Computed values

At the r²SCAN level, ScSeO3Cl in P21/m shows an energy of formation of -2.07 eV per atom.

At the optB88-vdW level, ordered CdS0.5Te0.5 in Pmn21 (external pressure of 1.5 GPa) shows a calculated smallest direct gap of 0.325 eV.

At the rigid-ion Morse (force field) level, ordered Ba0.5Sr0.5O in Pbcm (2/2 SL) shows a volume of 19.0 Å³ per atom.

According to Stillinger-Weber (force field), Zn6S4SeTe in P3m1 has a lowest optical phonon at the zone centre (negative if imaginary) of 39.60 cm⁻¹.

At the PBEsol level, Nb11Fe in Immm shows an elastic Debye temperature of 265.9 K.

According to SevenNet-0 (machine-learned potential), Rb2NaZnF6 in Fm-3m (on the lattice of K2NaZnF6) has a lowest optical phonon at the zone centre (negative if imaginary) of 53.72 cm⁻¹.

According to PBEsol, Ag2ZnSiO4 in Pc (-0.5% uniaxial strain along [001]) (remark: without LO-TO splitting) has a top optical phonon of 900 cm⁻¹.

At the r²SCAN level, AlCu in P6/mmm (+2.4% uniaxial strain along [1-100], other dimensions held) shows a calculated band gap of 0.00 eV. Experimentally, unstrained AlCu (C2/m) has a band gap of 0 eV (metallic, no gap).